Calculated properties

harmonic transition-state theory on RPBE//rev-vdW-DF2 gives CH3NH2* → CH3NH* + H* on Mo(111) a log10 of the forward rate constant in s⁻¹ (200 °C) of 3.8, a log10 of the forward rate constant in s⁻¹ (300 °C) of 5.2, a log10 of the forward rate constant in s⁻¹ (400 °C) of 6.3, a log10 of the backward rate constant in s⁻¹ (300 °C, per site at unit coverages) of 0.5 and a log10 of the reaction probability per collision from the gas (300 °C) of -5.0.

harmonic transition-state theory on rev-vdW-DF2 predicts that the reaction Rh(C2H4)2(Cp)* → Rh(C2H4)(Cp)* + C2H4* on Rh(111) (remark: this method missed its lab check on barriers; a lower path, on which other bonds change too, may exist) has a log10 of the forward rate constant in s⁻¹ (200 °C) of -2.8, a log10 of the forward rate constant in s⁻¹ (300 °C) of 0.0, a log10 of the forward rate constant in s⁻¹ (400 °C) of 2.0, a log10 of the backward rate constant in s⁻¹ (300 °C, per site at unit coverages) of -14.6 and a log10 of the reaction probability per collision from the gas (300 °C) of -5.2.

harmonic transition-state theory on r2SCAN+rVV10//rev-vdW-DF2 gives the reaction SiH2CH3* → CH3* + SiH2* on W(110) (remark: the same calculation in rev-vdW-DF2 missed its lab check on barriers) a log10 of the forward rate constant in s⁻¹ (200 °C) of 0.9, a log10 of the forward rate constant in s⁻¹ (300 °C) of 3.0, a log10 of the forward rate constant in s⁻¹ (400 °C) of 4.5 and a log10 of the backward rate constant in s⁻¹ (300 °C, per site at unit coverages) of 1.5.

harmonic transition-state theory on r2SCAN+rVV10//rev-vdW-DF2 predicts that BCl* + * → B* + Cl* on Ni(111), with * a surface site (remark: the same calculation in rev-vdW-DF2 missed its lab check on barriers) has a log10 of the forward rate constant in s⁻¹ (200 °C) of 0.9, a log10 of the forward rate constant in s⁻¹ (300 °C) of 2.9, a log10 of the forward rate constant in s⁻¹ (400 °C) of 4.3 and a log10 of the backward rate constant in s⁻¹ (300 °C, per site at unit coverages) of 5.3.

harmonic transition-state theory on RPBE//rev-vdW-DF2 predicts that the surface reaction Si3H8_ads → SiH3SiH2_ads + SiH3_ads on TaSi2(10-12), Si termination (remark: the barrier may be too low, as DFT didn't follow the whole path; it probably has a faster way to split; an earlier saddle may be higher) has a log10 of the forward rate constant in s⁻¹ (200 °C) of 10.1, a log10 of the forward rate constant in s⁻¹ (300 °C) of 10.4, a log10 of the forward rate constant in s⁻¹ (400 °C) of 10.6, a log10 of the backward rate constant in s⁻¹ (300 °C, per site at unit coverages) of 3.0 and a log10 of the reaction probability per collision from the gas (300 °C) of -7.4.

harmonic transition-state theory on RPBE//rev-vdW-DF2 gives CH3N(CH2)CHCN(CH3)CH3* → CH3N(CH)CHCN(CH3)CH3* + H* on Co(0001) a log10 of the forward rate constant in s⁻¹ (200 °C) of 8.0, a log10 of the forward rate constant in s⁻¹ (300 °C) of 8.8, a log10 of the forward rate constant in s⁻¹ (400 °C) of 9.5 and a log10 of the backward rate constant in s⁻¹ (300 °C, per site at unit coverages) of 7.8.

harmonic transition-state theory on optB88-vdW//rev-vdW-DF2 predicts that Ta(HBr)(NH)* decomposition to Ta(NH)* and HBr* over the N-terminated (10-11) facet of epsilon-TaN (remark: the same calculation in rev-vdW-DF2 missed its lab check on barriers) has a log10 of the forward rate constant in s⁻¹ (200 °C) of 11.2, a log10 of the forward rate constant in s⁻¹ (300 °C) of 11.5, a log10 of the forward rate constant in s⁻¹ (400 °C) of 11.7 and a log10 of the backward rate constant in s⁻¹ (300 °C, per site at unit coverages) of 9.5.

harmonic transition-state theory on optB88-vdW//rev-vdW-DF2 predicts that the step in which adsorbed AlH3 and adsorbed ScCl3 react to give adsorbed AlH3Cl and adsorbed ScCl2 on Al/Sc-terminated Al3Sc(111) (remark: the same calculation in rev-vdW-DF2 missed its lab check on barriers; the saddle is only one stage's, and another may be higher; DFT didn't follow the whole path) has a log10 of the forward rate constant in s⁻¹ (200 °C, per site at unit coverages) of 2.2, a log10 of the forward rate constant in s⁻¹ (300 °C, per site at unit coverages) of 4.3 and a log10 of the forward rate constant in s⁻¹ (400 °C, per site at unit coverages) of 5.7.